DFT results

According to transition-state theory on ωB97M-V//r2SCAN+rVV10, the reaction [C4H10N]* + HfCl4 → Cl* + [C4H10N]HfCl3 at a full inhibitor layer of butylamine (bound by BuNH2 + OH* → C4H10N* + H2O; 4.2 per nm²) on amorphous HfO2 surface bearing 6.7 OH groups per nm² (1.19 nm² cell, gas at 10 Pa) (remark: not checked against measurements; one patch of a glass that a learned potential made; with estimated vibrations) has a log10(net TOF / s⁻¹) at 150 °C, without competing reactions of 0.3, a log10(net TOF / s⁻¹) at 250 °C, without competing reactions of 0.1 and a log10(net TOF / s⁻¹) at 350 °C, without competing reactions of -0.1.